Simulation summary

SrPo₃ (No. 12) by DFT (r2SCAN) → V/N 42 Å³ per atom
ε-dititanium nitride by DFT (r2SCAN) → width of the hyperbolic energy window 0.00 eV, chroma C* 4, lightness in CIE L*a*b* colour space 76, colour coordinate a* -2, b* 2, lowest plasma energy ħω_p over all polarisations 3.14 eV
Li₂Ag₃ReO₆ (No. 12) by hybrid DFT (HSE06) → static k value 40
NaLa₂FeO₆ (No. 14) by r²SCAN+U with independent particles and r²SCAN+U's gap, where absorption reaches 1 per μm (remark: by direct transitions alone, 0.17 eV above the indirect gap) → photon energy at which the absorption coefficient reaches 1 μm⁻¹ 1.78 eV
potassium iodate (No. 161) by G0W0@r²SCAN (with r²SCAN's spin-orbit coupling added) → smallest direct bandgap in single-shot GW (G₀W₀) with spin–orbit effects 5.05 eV, computed difference between the direct and fundamental band gaps (G0W0+SOC) 0.00 eV
ZnBeTe₂ (No. 115), temperature: 300 by Boltzmann equation in PET-MAD, on a structure that the potential relaxed and DFT didn't → average lattice thermal conductivity at 300 K from the Boltzmann transport equation with a machine-learned potential 20.23 W m⁻¹ K⁻¹, κ_L along the highest-κ_L direction (BTE, MLIP, 300 K) 22.35 W m⁻¹ K⁻¹, min. principal κ_L (300 K, BTE, MLIP) 15.98 W m⁻¹ K⁻¹, ratio of maximum to minimum directional lattice thermal conductivity at 300 K from the Boltzmann transport equation with a machine learning interatomic potential 1.40, mean lattice contribution to the thermal conductivity at 300 K with all elements monoisotopic (Boltzmann equation, machine-learnt potential) 21.79 W m⁻¹ K⁻¹, average fractional linewidth Γ/ω at T = 300 K from the phonon BTE with an ML potential 0.70 %
Ca₂ZrTiSi₂O₁₀ (No. 2) by PBE0 → computed bandgap energy 5.8 eV
GeSi₇C₈ (No. 115) by DFT (r2SCAN) → density ρ 3.60 g/cm3, decomposition energy (negative if stable) 51 meV per atom, E_coh 6.30 eV per atom
NdTiNbO₆ (No. 33) by r²SCANh → decomposition energy (negative if stable) 1 meV per atom
Ca₆MgZrIr (No. 129) by DFT (r2SCAN) → density ρ 2.87 g/cm3, E_coh 3.20 eV per atom
BiScS₂ (No. 15) by r²SCAN, from the optical spectrum → plasma frequency of the Drude term 4.18 eV
BiAuTe (No. 15) by r²SCAN+rVV10 → density ρ 10.39 g/cm3, decomposition energy (negative if stable) 30 meV per atom, E_coh 3.08 eV per atom
Sc₃ZnB₄ (No. 47) by DFT (r2SCAN) → density ρ 4.17 g/cm3, decomposition energy (negative if stable) 32 meV per atom, E_coh 5.54 eV per atom, DOS at E_F 0.41 per eV per atom
Cd₂TeS (No. 160) by hybrid DFT (HSE06) → computed bandgap energy 0.9 eV
Ca3MgAlCO2N (R3m), (10-17) surface by DFT (r2SCAN) → surface energy γ 1.0 J m⁻²
NaSrHgBi (No. 129) by r²SCAN's bands fitted to HSE06's (with spin-orbit coupling) → E_g of the adopted band structure in HSE06 with spin-orbit interaction 0.37 eV
Ag₃SnGe₄P₆ (No. 42) by DFT (r2SCAN) → V/N 20 Å³ per atom
W₅B₂C₄ (No. 194) by DFT (r2SCAN) → reflectivity at 58.4 nm (TDDFT) 42.3 %, reflectivity at 30.4 nm (TDDFT) 0.51 %, attenuation length at a wavelength of 58.4 nm from time-dependent DFT 5.0 nm, attenuation length at a wavelength of 30.4 nm from time-dependent DFT 18.9 nm
ScHfCAs (No. 186) by r²SCAN+rVV10 → bulk modulus B 150 GPa
PbCoGeO₄ (No. 173) by r²SCAN+U → density ρ 6.22 g/cm3
SrPt₂Al (No. 166) by isotropic Eliashberg theory in r²SCAN → r2SCAN-based critical temperature within the isotropic Migdal–Eliashberg formalism 0.0 K
Ga₄AsP₃ (No. 215) by hybrid DFT (HSE06) → computed smallest valence-to-conduction band separation at the same k-point 1.94 eV, computed E_g (with SOC) 1.88 eV; vs observed: GaP0.75As0.25 (alloy, F-43m): band gap = 2.12 eV (300 K, indirect, single-crystal epitaxial film, optical measurement)
AuSbS₂ (No. 152) by DFT (r2SCAN) → magnetization M 0.0 μB/atom
technetium triiodide (No. 59), scheme: MBD-FI, parts: chains by HSE06+MBD-FI (on r²SCAN+rVV10's structures) → interchain binding energy (HSE06+MBD-FI) 139 meV/Å
Ra₈Hg₄Sn₃Bi (No. 221) by DFT-PBEsol → bulk modulus B 26 GPa
Si₃O₆I (No. 166) by r²SCAN+rVV10 → V/N 17 Å³ per atom
Sc2MgTiB4N2 (R-3m) by DFT-PBEsol → resistivity of a square wire of width 8 nm at 300 K 25.7 μΩ·cm
Na₈Li(CN₂)₃(N₃)₃ (No. 160) by DFT (r2SCAN) → bulk modulus B 36 GPa
ScTa3S6 (P63/mcm) by hybrid DFT (HSE06) → E_f -1.5 eV per atom
Rh₂B (No. 136), (100) face by DFT (r2SCAN) (remark: perhaps lowered by a distortion) → surface energy γ 1.8 J m⁻²
B1 beryllium oxide by hybrid DFT (HSE06) → computed bandgap energy 10.4 eV; vs observed: BeO (P63mc): band gap = 10.6 eV
Sr3TiGeO7 (I4mm) by DFT (r2SCAN) → shear modulus of elasticity 93 GPa, E 232 GPa